* CuIn3P2Te2 in P-4m2: r2SCAN with spin-orbit coupling r2SCAN+SOC band gap 0.16 eV
* Hg$_2$GeSe$_4$ in I-4, no. 82: r2SCAN with spin-orbit coupling r2SCAN+SOC band gap 0.69 eV [measured: band gap = 1.17 eV (low-temperature tetragonal)]